Calculated properties

Within DFT (PBEsol), GeHf2O8Sn (space group P2) is found to have an effective mass of electrons of 0.49 m₀.
Within DFT (PBE), copper barium tin selenide (space group Ama2) (-3% biaxial strain in the (001) plane) is found to have an effective mass of electrons of 0.12 m₀.
Within DFT (PBE), HfO8Ti3 (space group Cm) (+2.4% biaxial strain in the (001) plane) is found to have an effective mass of electrons of 0.76 m₀.
Within DFT (r2SCAN), O6SiSnZn2 (space group R3) (-2.4% biaxial strain in the (0001) plane) is found to have an effective mass of electrons of 0.30 m₀.
cadmium(II) chloride (space group R-3m) was studied in GLLB-SC, where its effective mass of electrons equals 0.44 m₀.
AlCuO6Ti2 (space group R3) (-0.75% biaxial strain in the (0001) plane) was studied in AM05+U (remark: doubtful), where its effective mass of electrons equals 3.84 m₀.
Within PBEsol+D3(BJ), GaInSe2 (space group P3m1) (+0.75% biaxial strain in the (0001) plane) (remark: doubtful: the gap is so narrow that the bands may be inverted) is found to have an effective mass of electrons of 0.07 m₀.
zinc metasilicate (space group R32) was studied in PBE+D3, where its effective mass of electrons equals 0.32 m₀.
Al3As3Ga2P2 (space group Imm2) (-3% biaxial strain in the (100) plane) was studied in DFT (PBE), where its effective mass of electrons equals 0.34 m₀.
Al6AsP2Sb3 (space group Cm) was studied in DFT (PBE), where its effective mass of electrons equals 0.13 m₀.
Within rev-vdW-DF2, BaSnHf2O6 (space group P4/mmm) is found to have an effective mass of electrons of 0.65 m₀.
Within r²SCAN+D3(BJ), Bi4S3Te3 (space group P2/m) is found to have an effective mass of electrons of 0.29 m₀.
Si2CO2 (space group I-4m2) was studied in PBE+D3(BJ), where its effective mass of electrons equals 0.61 m₀.
Within DFT (PBEsol), CdSSe2Sn2 (space group P3m1) (on the lattice of PbSn2SSe2) (remark: doubtful: the gap is so narrow that the bands may be inverted) is found to have an effective mass of electrons of 0.24 m₀.
Within RPBE, Al2LaO6Y (space group P4/mmm) is found to have an effective mass of electrons of 0.55 m₀.
Within DFT (PBE), Ba2ZrTiO6 (space group P4/mmm) (remark: doubtful) is found to have an effective mass of electrons of 0.67 m₀.
AlB7N8 (space group P-6m2) was studied in PBE+D3(BJ), where its effective mass of electrons equals 0.70 m₀.
digallium triselenide (space group P6_122) was studied in RPBE, where its effective mass of electrons equals 0.15 m₀.
Al2GaInN4 (space group P-42m) was studied in DFT-LDA, where its effective mass of electrons equals 0.22 m₀.
A two-dimensional structure of indium monoselenide was studied in r²SCAN+SOC, where its effective mass of electrons equals 0.19 m₀.
Within r²SCAN+SOC, yttrium metaborate (space group Ibam) (-1.2% biaxial strain in the (100) plane) is found to have an effective mass of electrons of 0.93 m₀.
Al4P3As (space group Pm) was studied in DFT (r2SCAN) (remark: doubtful), where its effective mass of electrons equals 0.32 m₀.
Within SCAN, CdMg4O5 (space group I-4m2) (-0.8% biaxial strain in the (001) plane) is found to have an effective mass of electrons of 0.41 m₀.
rutile hafnia was studied in GLLB-SC, where its effective mass of electrons equals 0.85 m₀.